DFT results

crystal; space group; case; method; remark; result
W3MoTe8; Pmm2; -; GLLB-SC; -; hole effective mass (harmonic mean over directions) 0.514 m_0
Al2AsSb; P3m1; -; PBE; doubtful: the gap is so narrow that the bands may be inverted; hole effective mass (harmonic mean over directions) 0.207 m_0
T1-phase sodium niobium oxide; Cmcm; biaxial ε∥ = -4.5%, (001) plane; PBEsol; doubtful; hole effective mass (harmonic mean over directions) 2.151 m_0
SnZn3Hf4O12; Im-3; -; PBEsol; -; "hole effective mass (harmonic mean over directions) 5.491 m_0; arithmetic mean of the Voigt and Reuss shear moduli 86.26 GPa; Young's modulus (Voigt–Reuss–Hill average) 226.8 GPa; C11 365.9 GPa; C12 123.5 GPa"
cubic potassium hexabromotellurate; -; -; GLLB-SC; -; hole effective mass (harmonic mean over directions) 1.623 m_0
germanium phosphide; -; nanosheet; PW91; -; hole effective mass (harmonic mean over directions) 0.441 m_0
GeSi2N4; Pm; pressurized to 10 GPa; GLLB-SC; -; hole effective mass (harmonic mean over directions) 1.328 m_0
In2GaAlSe6; Cm; -; r2SCAN; -; hole effective mass (harmonic mean over directions) 0.926 m_0
Sc2GaAlO6; Cm; +1.5% strain applied along the [100] axis; optB88-vdW; doubtful; hole effective mass (harmonic mean over directions) 2.295 m_0
BaSrZr2O6; P4/mmm; -; PBEsol; doubtful; hole effective mass (harmonic mean over directions) 1.244 m_0
Mg4As2O9; P-3; pressurized to 2 GPa; PBE; doubtful; hole effective mass (harmonic mean over directions) 2.316 m_0
SrNb2O6; P4/mmm; +2.25% biaxial strain in the (001) plane; PBEsol; doubtful; hole effective mass (harmonic mean over directions) 1.492 m_0